PbSeS (S fraction 0.511) (Fm3̄m, No. 225), random solid solution by r2SCAN+rVV10 -> volume 28 Å³ per atom
monoclinic RbGaCr₂O₈ (C2/m, No. 12), H interstitial by r2SCAN with HSE06 band edges -> transition level above valence band (+1/0) 2.24 eV, transition level below conduction band (+1/0) 1.52 eV, transition level above valence band (0/-1) 3.34 eV, transition level below conduction band (0/-1) 0.42 eV
CuGa₀.₅B₀.₅S₂ (I4̄2d, No. 122), random solid solution by DFT (r2SCAN) -> mixing energy 33.6 meV/atom, interaction parameter 0.538 eV per shared site, density 4.29 g/cm³, volume above Vegard's law 0.1 %
orthorhombic MnFeGa (Pnma, No. 62), (0 0 1) slab, top layer Mn, then Ga by DFT (r2SCAN) -> outer atoms move out from slab middle (Mn) 0.04 Å
rhombohedral TiNb₃O₆ (R3̄, No. 148), (213̄4) slab, top layer TiO₂ (out of TiNb₃O₆), then NbO₂ (out of TiNb₃O₆), TiNb₂O₄ (out of TiNb₃O₆), Nb₃O₄ (out of TiNb₃O₆) and TiNb₃O₆, from the bulk band edges by r2SCAN+U -> electron affinity 3.3 eV
Hf3Ge (P42/n), (110) surface, ending in 2 Hf over HfGe by DFT (r2SCAN) -> outer atoms move out from slab middle (Hf) -0.30 Å
wurtz-kesterite Ag₂FeSiS₄, (0 1 1) slab, top layer half a plane of Ag, then S, from the bulk band edges by DFT (r2SCAN) -> ionization potential 5.5 eV
BaSr2TiO5 (Immm), (012) surface, ending in Sr over BaTiO5, from the bulk band edges by hybrid DFT (HSE06) -> ionization potential 5.1 eV